Simulation summary

Compound & Space group & System & Theory & Remark & Result \\
\hline
NbTaK2O6 & P4mm & neutral missing O atom (VO) (next to 2 Ta), 30-atom cell & PBE & doubtful: the moment doesn't fit the electron count, so bands are partly filled on this k-mesh & total spin moment per cell 0.756 Bohr magnetons; maximum site-projected spin moment 0.076 Bohr magnetons \\
NiPtTi2Si2 & Pmn2_1 & - & r2SCAN & - & mean density of states in a window of roughly ±0.4 eV centred on EF 0.425 states/eV per atom \\
GeSi3 & P3m1 & As incorporated on the Ge sublattice (AsGe), under -1.5% of biaxial strain in the (0001) plane, 1 in 9 & r2SCAN & doubtful & total spin moment per cell 0.370 Bohr magnetons; maximum site-projected spin moment 0.009 Bohr magnetons \\
Al2Sc3N5 & C2/m & neutral Al on the Sc site (AlSc) (site 1 of 2), 30-atom cell, from the pure elements & SevenNet-l3i5 (machine-learned potential) & - & defect formation energy 1.6 eV \\
GaInSSe & P3m1 & neutral missing In atom (VIn) (next to 1 Ga and 3 S), 32-atom cell & r2SCAN+D3(BJ)-ATM & - & maximum site-projected spin moment 0.147 Bohr magnetons \\
MgSiN2 & R3m & C substituting for N (4-fold site), 7.14% C & RPBE & - & total spin moment per cell 1 Bohr magnetons; maximum site-projected spin moment 0.480 Bohr magnetons \\
LaYO3 & P3m1 & (11-20) surface, 7.6 Å film & PBEsol & doubtful: it includes the strain energy of another functional's geometry & surface energy γ 1.1 J/m² \\
ZnHg4S5 & R3m & (11-20) surface plane, 8.3 Å film & HSE06+D4 & - & IP 6.3 eV \\
Cd5S2SeTe2 & R3m & (11-20) surface plane, 6.5 Å film & PBEsol & - & average distance from each atom to its closest neighbor 2.563 Å; slab thickness d between the centres of the outermost atoms 5.079 Å; shortest interatomic contact 2.457 Å \\
Pb2SSe & P4/nmm & (100) surface plane, 4.3 Å film & PBEsol & - & conduction band minimum below the vacuum level 3.2 eV \\
Ga3P2As & P3m1 & (11-20) surface plane, 3.9 Å film & vdW-DF-cx & doubtful: it includes the strain energy of another functional's geometry & surface energy γ 0.7 J/m² \\
Si2CGe & P3m1 & (11-20) surface plane, 5.2 Å film & PBE & doubtful: it includes the strain energy of another functional's geometry & surface energy γ 0.5 J/m² \\
WMo3Co4 & P-6m2 & Pt substituting for Co (next to 6 Co, 3 Mo and 3 W), 6.25% Pt & PBE & doubtful & unit-cell edge length a 2.710 Å; cell length c 16.93 Å; average bond length at the dopant site (12 nearest neighbors) 2.709 Å; change in average atomic volume 1.000 % \\
FeMnV2 & P4/mmm & Cr incorporated on the Fe sublattice (Cr_Fe), 25% Cr & PBE & - & unit-cell edge length a 2.875 Å; cell length c 5.737 Å; average bond length at the dopant site (8 nearest neighbors) 2.487 Å; change in average atomic volume 0.067 % \\
Si3P4 & I-43d & neutral missing P atom (VP), 28-atom cell, Si-rich & revTPSS & doubtful: it includes the strain energy of another functional's geometry & defect formation energy 2.2 eV \\
BiSb3Se2Te4 & Cm & (010) surface plane, 8.4 Å film & PBE & - & average distance from each atom to its closest neighbor 2.743 Å; slab thickness d between the centres of the outermost atoms 8.852 Å; shortest interatomic contact 2.564 Å \\
WC-type vanadium monocarbide & - & (11-20) surface plane, 9.8 Å film & PBE & - & magnetic moment per atom 0.1 Bohr magnetons per atom \\
In2Si25C27 & Imm2 & middle pair & r2SCAN & doubtful & energy of the pair relative to the two isolated defects -0.279 eV \\
HfZrSe2Te2 & P2/m & sheet, 2 layers & PBE+D3(BJ) & - & work function Φ 4.9 eV \\
Mg2GeO2Se2 & Cm & - & PBE & - & calculated band gap Eg 0.7 eV \\
FeCoGaAl & P4mm & Zn substituting for Ga, 1 in 8 & PBE & doubtful & total spin moment per cell 4.053 Bohr magnetons \\
Ta2AsP & Pc & - & PET-OMAD-S (machine-learned potential) & - & mixing energy relative to TaAs and TaP in the I41md structure 16.64 meV/atom \\
SnMg6As & Amm2 & neutral missing Mg atom (VMg) (next to 2 As and 10 Mg), 32-atom cell, from the pure elements & LAK & doubtful: it includes the strain energy of another functional's geometry & defect formation energy 0.1 eV \\
Cu2Ag2LiCl5 & Cm & - & PBEsol & - & formation energy from the elements -0.7 eV/atom \\